Computed values

## tetragonal Fe$_2$NiCu in No. 123, double counting: fixed, bands: pbesol, kelvin: 600
PBEsol+DMFT at 600 K with a fixed double counting, paramagnetic results
DMFT gap in the paramagnetic phase: 0.0 eV
maximum persistent local magnetic moment along one axis in the paramagnetic state (DMFT): 2.19 μB
largest equal-time local moment along one axis in DMFT: 2.56 μB